DFT results

## barium arsenate (space group R-3m), temperature: 1300, phases: crystal
r²SCAN results
mean atomic volume of the crystalline phase from first-principles MD at 1300 K: 17.05 Å^3/atom